We ran DFT (LDA) on SnNi [P6<sub>3</sub>/mmc, no. 194] (+1.5% [0001] uniaxial strain) and found that its average DOS within approximately ±0.2 eV of the Fermi level is 0.509 states/eV per atom, its mean Fermi speed is 7.117 10⁵ m/s, its E<sub>strain</sub> is 1.482 meV per atom and its σ<sub>uniaxial</sub> (tensile > 0) is 2.045 GPa.
When CaSrNI [R-3m, no. 166] is calculated with SCAN+rVV10, the calculated electronic band gap is 2.44 eV.